Calculations on Pb2SSe (R-3m) with PBE yield a total energy with respect to the R3m structure of -179.4 meV atom⁻¹.
Calculations on sodium lutetium sulfide (NaLuS2) (R-3m) with r2SCAN yield a calculated band-gap energy of 2.66 eV.
With PBEsol, we obtain for WTiGe2 (Pmm2) (-2.25% uniaxial strain along [001]) a calculated band-gap energy of 0.00 eV.
Calculations on Sn2AsI (Pmc21) (-2.4% uniaxial strain along [001]) with LDA yield a density of states N(E) averaged over approximately EF ± 0.2 eV of 0.231 states/eV per atom.
With PBEsol, we obtain for Ge2HfN8Si3 (C2) a calculated band-gap energy of 1.95 eV.
With PBE+D3(BJ), we obtain for ordered In0.5Ga0.5Se (Pm) a lattice parameter a of 6.764 Å, a b-axis length of 3.886 Å, a length of lattice vector c of 8.443 Å, a density ρ of 5.315 g/cc, an average distance from each atom to its closest neighbor of 2.509 Å and a lattice angle β of the conventional cell of 105.3 degrees.
Calculations on ordered InP0.2As0.8 (I-4) with GFN1-xTB (tight binding) yield a bulk modulus B of 55 GPa.
With GLLB-SC, we obtain for a sheet of Sn2Ge2Se5S3 an electron effective mass of 0.38 m0.
Calculations on intermetallic Ti6GaPb (P-6m2) with PBE yield a Hill shear modulus of 20.74 GPa, a Young's modulus (Voigt–Reuss–Hill average) of 58.63 GPa, an elastic stiffness coefficient c11 of 136.9 GPa, an elastic stiffness coefficient c12 of 125.4 GPa, an elastic stiffness coefficient c13 of 69.45 GPa and an elastic stiffness coefficient c33 of 212.0 GPa.
Calculations on barium strontium chromium oxide (Ba2SrCr2O6) (I4/mmm) with PBE+U yield a maximum local spin moment of 2.920 μ_B.
Calculations on GeO3Sn (Pm-3m) with B3LYP yield a calculated band-gap energy of 3.31 eV.
With PBEsol, we obtain for cubic perovskite O3SrTi (-1.2% uniaxial deformation along [111]) a ΔE vs. the undeformed cell of 1.633 meV atom⁻¹ and a longitudinal stress in uniaxial tension (+) or compression (−) of -3.470 GPa.
Calculations on intermetallic La3Sn (Pm-3m) with PBEsol yield a density of states N(E) averaged over approximately EF ± 0.2 eV of 1.341 states/eV per atom, an average Fermi velocity of 3.292 10⁵ m/s, a Hill shear modulus of 26.87 GPa, a Young's modulus (Voigt–Reuss–Hill average) of 68.13 GPa, an elastic stiffness coefficient c11 of 73.60 GPa and an elastic stiffness coefficient c12 of 36.60 GPa.
Calculations on iron nickel germanide (FeNiGe2) (Pmc21) (under biaxial strain of -2.25% in the (001) plane) with rSCAN yield a density of states N(E) averaged over approximately EF ± 0.2 eV of 0.520 states/eV per atom, a spin polarization near the Fermi level of -48.55 % and a maximum local spin moment of 1.926 μ_B.
With LDA, we obtain for an ultrathin sheet of C (uniaxial ΔL/L0 = +1% along the in-plane direction orthogonal to a shortest lattice vector) a calculated band-gap energy of 0.00 eV.
Calculations on normal spinel Mg2O4Ti with PBE yield a volume per atom of 10.8 Å3/atom.